Simulation summary

Ir-193 Moessbauer spectrometry of Zr3CoIr2Al3 (P-62m, No. 189) was studied in r2SCAN, where its δIS (Ir, rel. to Ir metal) equals 2.02 mm/s.

Within r2SCAN, the 193Ir Mössbauer spectrum of Ni3Ir2Pt2 (C2/m) is found to have a δIS (Ir, rel. to Ir metal) of 0.07 mm/s.

Ir-193 Moessbauer spectrometry of Sr2RhIrSn4 (Amm2, No. 38) was studied in r2SCAN, where its δIS (Ir, rel. to Ir metal) equals -0.25 mm/s.

Ir-193 Moessbauer spectrometry of Ba2IrGa2 (R-3m, No. 166) was studied in r²SCAN+rVV10, where its δIS (Ir, rel. to Ir metal) equals 0.34 mm/s.

Within r2SCAN, Ir-193 Moessbauer spectrometry of LaIrZn2Al (Imm2, No. 44) is found to have a δIS (Ir, rel. to Ir metal) of 1.26 mm/s.

Within r2SCAN, Ir-193 Moessbauer spectrometry of Y3MgIr2PdZn2 (Amm2, No. 38) is found to have a δIS (Ir, rel. to Ir metal) of 2.11 mm/s.

Within r2SCAN, Ir-193 Moessbauer spectrometry of Li3IrF7 (Cm, No. 8) is found to have a δIS (Ir, rel. to Ir metal) of -1.72 mm/s.

Ir-193 Moessbauer spectrometry of ScNiIrGa (I-4m2, No. 119) was studied in r2SCAN, where its δIS (Ir, rel. to Ir metal) equals 0.49 mm/s.

Ir-193 Moessbauer spectrometry of Mg2CoIrGe2 (Ibam, No. 72) was studied in r2SCAN, where its δIS (Ir, rel. to Ir metal) equals -0.32 mm/s.

Within r2SCAN, Ir-193 Moessbauer spectrometry of Ti5IrZn2 (I4/mmm, No. 139) is found to have a δIS (Ir, rel. to Ir metal) of 1.90 mm/s.

Within r2SCAN, the 193Ir Mössbauer spectrum of LaYIrPd (F-43m) is found to have a δIS (Ir, rel. to Ir metal) of 2.18 mm/s and a quadrupole splitting (QS) at the Ir site of 0.00 mm/s.

Within r2SCAN, Ir-193 Moessbauer spectrometry of IrPt (P4/nmm, No. 129) is found to have a δIS (Ir, rel. to Ir metal) of -0.10 mm/s.